* 4H-SiC (P63mc), interstitial H, 4H polytype, charge 0, spin 1/2, about C3v symmetry, nucleus: C with 4 Si at 1.88 to 1.89 Å, 3.83 Å from the atom with the most spin, mean of 3 alike: HSE06 (remark: this charge is never the stable one) ¹³C Fermi contact term a 16.2 MHz, b(¹³C) (where A∥ = a + 2b) 1.82 MHz, Voronoi atomic spin population ρ 0.018 electrons, atomic s spin population ρ_s (PAW sphere) 0.003 electrons, l = 1 component of the spin population in the atom's PAW sphere 0.010 electrons
* C (Fd-3m), interstitial C, charge -1, spin 1/2, about C2v symmetry, nucleus: C with 4 C at 1.56 to 1.58 Å, 2.56 Å from the atom with the most spin, mean of 2 alike: DD-PBE0 on HSE06 geometries ¹³C Fermi contact term a 9.87 MHz, b(¹³C) (where A∥ = a + 2b) 0.91 MHz, Voronoi atomic spin population ρ 0.008 electrons